Computed values

- HfO2-on-SiO2 dielectric stack on the (110) surface of silicon, interstitial H (charge -1; 2.3 Å into the amorphous SiO2 from the SiO2/HfO2 interface nearest the channel's lower face; nearest its centre are H at 0.0 Å, H at 0.7 Å and O at 2.6 Å) in a stack: PBEsol on HSE06 geometries (remark: atoms' shifts narrowly missed their lab check; one small model of the interface; a bond of the stack has broken) defect-induced Hf 4f BE shift in the initial-state approximation (one atom, 3.6 Å from the defect center) -0.03 eV, defect-induced Si 2p BE shift in the initial-state approximation (one atom, 3.7 Å from the defect center) -0.06 eV, defect-induced Hf 4f BE shift in the initial-state approximation (one atom, 3.8 Å from the defect center) -0.03 eV, defect-induced O 1s BE shift without final-state effects (one atom 3.8 Å from the defect center, lower signed value of the 2 site types there) -0.14 eV, initial-state O 1s BE shift due to the defect for the atom with the higher of 2 distinct values 3.8 Å from its center -0.05 eV, defect-induced Si 2p BE shift in the initial-state approximation (one atom, 3.8 Å from the defect center) -0.98 eV
- TiN(001)/a-HfO2/TiN(001) (+5.2 O/nm²), La on Hf's site (2.9 Å into the amorphous HfO2 from the electrode's outer plane; nearest its centre are La at 0.0 Å, O at 2.3 Å and O at 2.3 Å) in a stack: PBEsol on r²SCAN geometries (remark: atoms' shifts narrowly missed their lab check; one small model of the interface; the stack has a lower, rebuilt form; includes a wider rearrangement of the stack; atoms move off their sites) defect-induced Hf 4f BE shift in the initial-state approximation (one atom, 3.5 Å from the defect center) -0.84 eV, defect-induced Ti 2p BE shift in the initial-state approximation (one atom, 3.5 Å from the defect center) -0.04 eV, defect-induced Ti 2p BE shift in the initial-state approximation (one atom, 3.6 Å from the defect center) -0.17 eV, defect-induced Ti 2p BE shift in the initial-state approximation (one atom, 3.7 Å from the defect center) -0.07 eV
- single-layer WSe2 with an amorphous HfO2 overlayer, Se vacancy (charge 0; 1.6 Å into the monolayer WSe2 from the interface; nearest its centre are W at 2.5 Å, W at 2.5 Å and W at 2.6 Å) in a stack: PBEsol on HSE06+D3(BJ) geometries (remark: atoms' shifts narrowly missed their lab check; one small model of the interface) defect-induced Hf 4f BE shift in the initial-state approximation (one atom, 3.5 Å from the defect center) 0.00 eV, defect-induced initial-state O 1s binding-energy shift averaged over 2 atoms 3.6 Å from the defect center 0.05 eV, defect-induced W 4f BE shift in the initial-state approximation (one atom, 4.1 Å from the defect center) 0.04 eV, defect-induced initial-state W 4f binding-energy shift averaged over 2 atoms 4.2 Å from the defect center 0.03 eV, defect-induced O 1s BE shift in the initial-state approximation (one atom, 4.2 Å from the defect center) 0.03 eV
- amorphous HfO2 on amorphous InGaZnO4, interstitial H (charge +1; 0.4 Å into the amorphous HfO2 from the interface; nearest its centre are H at 0.0 Å, O at 1.0 Å and O at 2.2 Å) in a stack: PBEsol on HSE06 geometries (remark: atoms' shifts narrowly missed their lab check; one small model of the interface; includes a wider rearrangement of the stack) defect-induced Hf 4f BE shift in the initial-state approximation (one atom, 3.4 Å from the defect center) 0.28 eV, defect-induced O 1s BE shift in the initial-state approximation (one atom, 3.5 Å from the defect center) 0.07 eV
- amorphous SiO2 with an orthorhombic Hf0.5Zr0.5O2(100) overlayer, interstitial H (charge -1; 4.1 Å into the orthorhombic Hf0.5Zr0.5O2 from the interface; nearest its centre are H at 0.0 Å, Hf at 2.0 Å and O at 2.1 Å) in a stack: PBEsol on HSE06 geometries (remark: atoms' shifts narrowly missed their lab check; one small model of the interface; the alloy is an ordered stand-in) defect-induced Hf 4f BE shift in the initial-state approximation (one atom, 2.0 Å from the defect center) -0.23 eV, defect-induced O 1s BE shift in the initial-state approximation (one atom, 2.1 Å from the defect center) -0.14 eV, defect-induced Zr 3d BE shift in the initial-state approximation (one atom, 2.1 Å from the defect center) 0.00 eV, defect-induced Zr 3d BE shift in the initial-state approximation (one atom, 2.2 Å from the defect center) -0.04 eV, defect-induced initial-state O 1s binding-energy shift for one atom 2.3 Å from the defect center (3rd highest value among 3 site types at that distance) -0.20 eV, initial-state O 1s binding-energy shift caused by the defect (mean over 2 atoms 2.3 Å from the defect's centre, the 2nd highest in value of 3 sorts there) -0.08 eV
- interface model of monoclinic HfO2(001) on a-SiO2, O vacancy (charge 0; 1.5 Å into the monoclinic HfO2 from the interface; nearest its centre are Hf at 2.0 Å, Hf at 2.1 Å and Hf at 2.3 Å) in a stack: PBEsol on HSE06 geometries (remark: atoms' shifts narrowly missed their lab check; one small model of the interface) defect-induced Hf 4f BE shift in the initial-state approximation (one atom, 2.0 Å from the defect center) 0.14 eV, defect-induced Hf 4f BE shift in the initial-state approximation (one atom, 2.1 Å from the defect center) -0.04 eV, defect-induced Hf 4f BE shift in the initial-state approximation (one atom, 2.3 Å from the defect center) -0.26 eV, defect-induced O 1s BE shift in the initial-state approximation (one atom, 2.5 Å from the defect center) 0.16 eV, defect-induced O 1s BE shift in the initial-state approximation (one atom, 2.6 Å from the defect center) 0.06 eV, defect-induced O 1s BE shift in the initial-state approximation (one atom, 2.7 Å from the defect center) 0.11 eV
- single-layer MoS2 with an amorphous HfO2 overlayer, O dangling bond (backed by one Hf) (charge -1; 2.0 Å into the amorphous HfO2 from the interface; nearest its centre are O at 0.0 Å, Hf at 1.9 Å and Hf at 2.1 Å) in a stack: PBEsol on HSE06+D3(BJ) geometries (remark: atoms' shifts narrowly missed their lab check; one small model of the interface) initial-state Hf 4f BE shift due to the defect for the atom with the higher of 2 distinct values 3.6 Å from its center -0.06 eV, defect-induced S 2p BE shift in the initial-state approximation (one atom, 3.9 Å from the defect center) -0.08 eV, defect-induced Hf 4f BE shift in the initial-state approximation (one atom, 3.9 Å from the defect center) -0.13 eV, defect-induced O 1s BE shift in the initial-state approximation (one atom, 4.0 Å from the defect center) -0.20 eV
- HfO2 on Si(001), interstitial H (charge +1; 2.2 Å into the amorphous HfO2 from the interface; nearest its centre are H at 0.0 Å, O at 1.0 Å and O at 2.1 Å) in a stack: PBEsol on HSE06 geometries (remark: atoms' shifts narrowly missed their lab check; one small model of the interface) defect-induced Hf 4f BE shift in the initial-state approximation (one atom, 3.0 Å from the defect center) 0.10 eV, defect-induced O 1s BE shift in the initial-state approximation (one atom, 3.0 Å from the defect center) 0.19 eV, defect-induced O 1s BE shift without final-state effects (one atom 3.1 Å from the defect center, lower signed value of the 2 site types there) 0.12 eV, initial-state O 1s BE shift due to the defect for the atom with the higher of 2 distinct values 3.1 Å from its center 0.20 eV, defect-induced Hf 4f BE shift in the initial-state approximation (one atom, 3.1 Å from the defect center) 0.46 eV, defect-induced Si 2p BE shift in the initial-state approximation (one atom, 3.2 Å from the defect center) 0.24 eV
- TiN(111)/orthorhombic Hf0.5Zr0.5O2/TiN(111) stack with 5.6 additional O atoms per nm², interstitial H (2.5 Å into the orthorhombic Hf0.5Zr0.5O2 from the electrode's outer plane that the polarization points towards; nearest its centre are H at 0.0 Å, Hf at 2.0 Å and Hf at 2.0 Å) in a stack: PBEsol on r²SCAN geometries (remark: atoms' shifts narrowly missed their lab check; one small model of the interface; the oxide has a head-to-head domain wall) defect-induced Hf 4f BE shift in the initial-state approximation (one atom, 3.3 Å from the defect center) -0.12 eV, defect-induced initial-state Ti 2p binding-energy shift averaged over 2 atoms 3.4 Å from the defect center 0.08 eV